{"compound": "Mg2ScZn", "space_group": "P4mm", "system": "(110) surface, 17.8 Å film", "method": "HSE06", "density of states within about 0.2 eV of the Fermi level [states/eV per atom]": 0.436}